At the harmonic transition-state theory on RPBE//rev-vdW-DF2 level, the reaction CH3C* → CH2C* + H* on Si-terminated C54-TiSi2(111) shows a log10 of the forward rate constant in s⁻¹ (200 °C) of 5.4, a log10 of the forward rate constant in s⁻¹ (300 °C) of 6.6, a log10 of the forward rate constant in s⁻¹ (400 °C) of 7.4 and a log10 of the backward rate constant in s⁻¹ (300 °C, per site at unit coverages) of 9.1.
At the harmonic transition-state theory on rev-vdW-DF2 level, *N(CH3)3 → *CH3N(CH2)CH3 + *H on Al3Ti(110) (Al-terminated) (remark: this method missed its lab check on barriers) shows a log10 of the forward rate constant in s⁻¹ (200 °C) of -2.2, a log10 of the forward rate constant in s⁻¹ (300 °C) of 0.4, a log10 of the forward rate constant in s⁻¹ (400 °C) of 2.3 and a log10 of the reaction probability per collision from the gas (300 °C) of -7.9.
At the harmonic transition-state theory on RPBE//rev-vdW-DF2 level, the reaction N(CH3)3* → CH3N(CH2)CH3* + H* on Ru(0001) shows a log10 of the forward rate constant in s⁻¹ (200 °C) of 6.0, a log10 of the forward rate constant in s⁻¹ (300 °C) of 7.2, a log10 of the forward rate constant in s⁻¹ (400 °C) of 8.1, a log10 of the backward rate constant in s⁻¹ (300 °C, per site at unit coverages) of 5.0 and a log10 of the reaction probability per collision from the gas (300 °C) of -9.6.
At the harmonic transition-state theory on rev-vdW-DF2 level, the reaction cyclo[CCH2CH(O)CHCHCH]* + O* → cyclo[CCHCH(O)CHCHCH]* + OH* on Mo(110) (remark: this method missed its lab check on barriers) shows a log10 of the forward rate constant in s⁻¹ (200 °C, per site at unit coverages) of -0.5, a log10 of the forward rate constant in s⁻¹ (300 °C, per site at unit coverages) of 1.9, a log10 of the forward rate constant in s⁻¹ (400 °C, per site at unit coverages) of 3.6 and a log10 of the backward rate constant in s⁻¹ (300 °C, per site at unit coverages) of 8.7.